{"formula": "SnSi4C5", "sg": "P3m1, no. 156", "case": "neutral Si vacancy (V_Si) (site 4 of 4), 30-atom supercell", "xc": "HSE06", "remark": "doubtful: the moment doesn't fit the electron count, so bands are partly filled on this k-mesh", "M_tot per cell [Bohr magnetons]": 1.111, "maximum site-projected spin moment [Bohr magnetons]": 0.370}
{"formula": "2H delafossite CuInO2", "case": "Pb replacing In (Pb_In), 1 in every 8 substituted", "xc": "optB86b-vdW+U", "remark": "doubtful", "M_tot per cell [Bohr magnetons]": 0.083, "maximum site-projected spin moment [Bohr magnetons]": 0.015}
{"formula": "Mg3H4O5", "sg": "P-3m1, no. 164", "case": "Bi replacing Mg (Bi_Mg) (site 1 of 2), 1 in every 12 substituted", "xc": "r2SCAN+rVV10", "M_tot per cell [Bohr magnetons]": 1, "maximum site-projected spin moment [Bohr magnetons]": 0.435}
{"formula": "Al2PAs", "sg": "P3m1, no. 156", "case": "neutral interstitial H (H_i), 36-atom supercell", "xc": "HSEsol", "remark": "doubtful", "M_tot per cell [Bohr magnetons]": 1}